Computed values

## SnSeTe (space group P3m1)
PET-OMat-S (machine-learned potential) results
remark: doubtful: it includes the strain energy of another functional's geometry
ΔHf: -0.18 eV atom⁻¹

## HfTi3N4 (space group Cmmm), +2% biaxial strain in the (001) plane
LDA (VWN) results
mean density of states in a window of roughly ±0.2 eV centred on EF: 0.443 states/eV per atom

## HfWVC2 (space group R3m)
DFT (PBEsol) results
cell volume per atom: 11.8 Å^3/atom

## ZrSn3C4 (space group P-43m), +0.5% uniaxial strain along [001]
DFT (PBEsol) results
cell volume per atom: 16.1 Å^3/atom

## TaNb3P4 (space group C2), +1% uniaxial strain along [100]
DFT (LDA) results
E_strained − E_unstrained: 1.938 meV/atom
σ (uniaxial, tension positive): 4.015 GPa

## AgCu (space group P4/mmm)
PET-OMAD-S (machine-learned potential) results
GH: 41.90 GPa
E_VRH: 113.6 GPa
elastic constant C11: 196.8 GPa
elastic constant C12: 85.46 GPa
elastic constant C13: 118.9 GPa
elastic constant C33: 142.9 GPa

## PbGe3S4 (space group Pm), on the lattice of PbGe3Se4
r2SCAN+rVV10 results
electron effective mass m*: 0.39 mₑ

## CoCO3 (space group R-3c)
DFT (PBE) results
GH: 50.39 GPa
E_VRH: 132.0 GPa
largest local magnetic moment (spin contribution): 2.488 μ_B
Poisson's ratio from the Hill-averaged bulk and shear moduli: 0.310
longitudinal acoustic velocity (polycrystalline average): 6.651 km s⁻¹

## NbW3Se8 (space group Pmm2)
DFT (LDA) results
cell volume per atom: 19.8 Å^3/atom

## Ga3AlN3Sb (space group P3m1)
MACE-MPA-0 (machine-learned potential) results
GH: 31.33 GPa
E_VRH: 82.06 GPa
elastic constant C11: 180.6 GPa
elastic constant C12: 76.86 GPa
elastic constant C13: 10.40 GPa
elastic constant C33: 123.2 GPa

## In4PbSi (space group R3m)
r2SCAN+rVV10 results
remark: doubtful: it includes the strain energy of another functional's geometry
ΔHf: 0.17 eV atom⁻¹

## In5Al2N7 (space group R-3m)
DFT (PBE) results
hole eff. mass (directional harmonic avg.): 0.709 mₑ

## NbW3CrN5 (space group P3m1)
PET-OMat-S (machine-learned potential) results
ΔHf: -0.45 eV atom⁻¹

## L12 Fe3Ga (space group Pm-3m)
DFT (PBEsol) results
total magnetic moment per atom: 1.71 μB/atom

## Pb2SSe (space group R-3m)
PET-OMat-S (machine-learned potential) results
remark: doubtful: it includes the strain energy of another functional's geometry
ΔHf: -0.55 eV atom⁻¹

## Li2NbSe2 (space group P-4m2), on the lattice of Li2CrSe2
SevenNet-0 (machine-learned potential) results
minimum optical phonon frequency ω_min at the Γ point (imaginary modes negative): 56.33 cm-1

## rocksalt silver chloride, +2.4% biaxial strain in the (111) plane
GW (G₀W₀@PBE) results
theoretical direct band gap: 4.668 eV
measured: unstrained AgCl (Fm-3m): smallest direct gap 5.15 eV

## PbB2CGe (space group Ima2), at 9 GPa
LAK results
theoretical energy gap: 0.00 eV

## Co2C (space group Pnnm), +3.6% biaxial strain in the (001) plane
DFT (LDA) results
theoretical energy gap: 0.00 eV

## TaSbO5 (space group I4mm)
revTPSS results
remark: doubtful: it includes the strain energy of another functional's geometry
ΔHf: -1.84 eV atom⁻¹

## Zn4InScO7 (space group P6_3/mmc), +2% biaxial strain in the (0001) plane
DFT (r2SCAN) results
E_strained − E_unstrained: 8.717 meV/atom
average in-plane stress (tensile positive): 5.611 GPa

## SbNbTe4 (space group P-6m2), at 2 GPa
PBE+D3(BJ) results
cell volume per atom: 26.2 Å^3/atom

## alpha-sodium aluminate (space group R-3m), +2.4% biaxial strain in the (0001) plane
DFT (PBE) results
mean electronic dielectric constant ε∞: 3.030
mean long-wavelength refractive index: 1.741
double refraction (ne − no): -0.087
measured: unstrained NaAlO2 (Pna21): refractive index 1.566 (at 589 nm)

## SrHgBr3 (space group R3c)
PET-MAD-S 1.6 (machine-learned potential) results
B0: 26 GPa